[r2SCAN + SOC] CaV2Ga4 (space group I4/mmm): m_orb(V) for M ∥ c = -0.026 Bohr magnetons, orbital moment μL of V for spins parallel to the a axis = -0.022 Bohr magnetons
[r2SCAN+U] ordered In₀.₅Ga₀.₅MoO₄ (space group P3̄m1, trigonal): energy separation ΔE to the next valence band = 1.00 eV